{"formula": "(102) Be1 Cu2 Si1 Te4 surface", "sg": "I4̄2m", "case": "Be1 Cu2 Si1 Te4-terminated, with Be1 Cu2 Si1 Te4 beneath", "xc": "r2SCAN+rVV10", "work function [eV]": 4.95}
{"formula": "(210) Ge13 Ru4 Y3 surface", "sg": "Pm3̄n", "case": "terminated by 2 Ge, with 2 Ge (out of 3 Ge) and Ge beneath", "xc": "DFT (r2SCAN)", "work function [eV]": 4.26}
{"formula": "La6NiGa2", "sg": "P-62m", "case": "(11-20) surface, ending in 2 La over La", "xc": "DFT (r2SCAN)", "work function [eV]": 3.07}
{"formula": "(001) ordered Ba₀.₅Ca₀.₅Sb₂ surface", "sg": "Pm", "case": "terminated by half a plane of Ba, with Sb beneath", "xc": "r2SCAN+rVV10", "work function [eV]": 1.70}
{"formula": "Mn3GeC", "sg": "Pm-3m", "case": "(110) surface, ending in half a plane of Mn over MnGeC", "xc": "DFT (r2SCAN)", "work function [eV]": 3.62}
{"formula": "(001) Ga10 Ir1 La2 surface", "sg": "I4/mmm", "case": "La-terminated, with Ga beneath", "xc": "DFT (r2SCAN)", "work function [eV]": 2.85}
{"formula": "(100) Ge1 N1 Ta3 surface", "sg": "Cmcm", "case": "Ge1 N1 Ta3-terminated, with Ge1 N1 Ta3 beneath", "xc": "DFT (r2SCAN)", "work function [eV]": 3.95}
{"formula": "(110) In4 Rh2 Sc5 surface", "sg": "Pbam", "case": "In-terminated, with Sc beneath", "xc": "DFT (r2SCAN)", "work function [eV]": 3.49}
{"formula": "(101̄1) Al3 Ba3 In2 surface", "sg": "P6₃/mmc", "case": "BaAl-terminated, with Ba beneath", "xc": "DFT (r2SCAN)", "work function [eV]": 1.97}
{"formula": "(101̄0) Mn5Si3-type Y₅Si₃ surface", "case": "YSi-terminated, with Y beneath", "xc": "DFT (r2SCAN)", "work function [eV]": 2.97, "lab value": "Y5Si3 (P63/mcm): work function 3.5 eV"}
{"formula": "ZrRhGa", "sg": "P-62m", "case": "(11-20) surface, ending in half a plane of Ga over 2 Ga", "xc": "DFT (r2SCAN)", "work function [eV]": 4.38}
{"formula": "(0001) NiAs-type IrSb surface", "case": "Ir-terminated, with Sb beneath", "xc": "DFT (r2SCAN)", "work function [eV]": 4.57}